First-principles data

formula & symmetry & case & theory & remark & result & expt. \\
\hline
ordered In0.6Ga0.4P & Imm2 & - & PBEsol & - & bulk modulus 73 GPa & - \\
V2S & P4/nmm & neutral S vacancy, 24-atom cell & mBEEF & - & density of states within about 0.4 eV of the Fermi energy 0.725 states/eV per atom & - \\
Au1 Cu2 In1 & I-4m2 & neutral In vacancy, calculated in a cell of 36 atoms & HSE06 & - & density of states within about 0.4 eV of the Fermi energy 0.241 states/eV per atom & - \\
Si1 Zr8 & I4/mmm & (001) face, slab thickness = 8.4 Å & rMS-RPBEl & doubtful: it includes the strain energy of another functional's geometry & surface energy 1.57 J/m^2 & - \\
Pt2Ni12Si7 & P-6 & - & r2SCAN & - & a 9.899 Å; cell length c 2.786 Å & - \\
Al6 As3 Ga1 P4 & R3m & neutral As vacancy (site 2 of 3), calculated in a cell of 42 atoms & PBEsol & doubtful: the moment doesn't fit the electron count, so bands are partly filled on this k-mesh & theoretical largest eigenvalue gap in the neighborhood of the Fermi level 0.478 eV; theoretical gap between the highest occupied and lowest unoccupied levels 0.000 eV & - \\
Ag1 Al1 Ge1 Se4 & I-4 & - & DD-RSH-CAM & - & theoretical largest eigenvalue gap in the neighborhood of the Fermi level 2.753 eV; theoretical gap between the highest occupied and lowest unoccupied levels 2.753 eV & Ag1 Al1 Ge1 Se4 (phase not stated): band gap = 2.02 eV \\
Mg6Ir2Ag & P-3m1 & (11-20) surface, 4.5 Å film & r2SCAN & - & surface energy 0.91 J/m^2 & - \\
As1 Mn2 & - & (110) surface slab, ~8 Å thick, outermost Mn replaced by Co & optPBE-vdW & doubtful & WF 4.92 eV & - \\
ordered In0.75Al0.25As0.5Sb0.5 & P1 & neutral Sb vacancy (next to 1 Al and 3 In), calculated in a cell of 32 atoms & r2SCAN & - & average outward movement of the atoms coordinating the defect site -0.191 Å; max. displacement of host atoms 0.674 Å & - \\
Sc4 Y1 & I4/mmm & (110) face, slab thickness = 4.7 Å & r2SCAN & - & surface energy 1.09 J/m^2 & - \\
B4 Hf1 Ir3 & P-3 & neutral Hf vacancy, calculated in a cell of 48 atoms & v2-sregTM & - & density of states within about 0.4 eV of the Fermi energy 0.189 states/eV per atom & - \\
Cu3 O4 Ti1 & P2/m & - & PBEsol & doubtful: the moment doesn't fit the electron count, so bands are partly filled on this k-mesh & density of states within about 0.4 eV of the Fermi energy 0.292 states/eV per atom; spin polarization around the Fermi energy -27.67 %; highest spin magnetic moment among all atomic sites 0.515 Bohr magnetons & - \\
Co1 Fe1 Ni4 Pt4 & P4mm & (110) face, slab thickness = 3.8 Å & HSE06 & - & magnetization M 1.12 μB/atom & - \\
Ir1 La3 Pd2 Sn3 & P-62m & - & HSE06 & - & density of states within about 0.2 eV of the Fermi energy 0.310 states/eV per atom & - \\
Ca2 Ir1 Rh1 Zn4 & Amm2 & - & PET-OMat-S (machine-learned potential) & - & ΔHf -0.39 eV atom⁻¹ & - \\
Al5 Au1 Pt1 Sr1 & Imm2 & - & PBEsol & - & θD from the mean sound velocity 343.5 K & - \\
CoNi3Al4 & P4/mmm & Au substituting for Co, 1 in 8 & PBEsol & - & density of states within about 0.4 eV of the Fermi energy 0.510 states/eV per atom; spin polarization around the Fermi energy -3.04 %; net spin magnetic moment per cell 2.97 Bohr magnetons; highest spin magnetic moment among all atomic sites 0.496 Bohr magnetons & - \\
Cs1 Hg1 Na1 S2 & C2/m & neutral native Na interstitial, pure-element reservoirs, 30-atom supercell & vdW-DF3-opt2 & - & E_form 0.60 eV & - \\
Ga1 Rh5 Y6 & Immm & - & r2SCAN & - & ΔHf -0.83 eV atom⁻¹ & - \\
D019 WIr3 & - & (0001) face, slab thickness = 6.6 Å & r2SCAN & - & theoretical band gap 0.00 eV & - \\
CdI2-type HfS2 & - & substitutional Zn impurity at the Hf site, on 1 of 9 sublattice sites & LDA & doubtful: it includes the strain energy of another functional's geometry & substitution energy 5.65 eV & - \\
TlI3 & Pnma & (001) surface, 14.4 Å film & optPBE-vdW & - & valence band maximum below the vacuum level 6.33 eV & - \\
Zr4Os & P-1 & - & r²SCAN+SOC & - & density of states within about 0.4 eV of the Fermi energy 1.016 states/eV per atom & - \\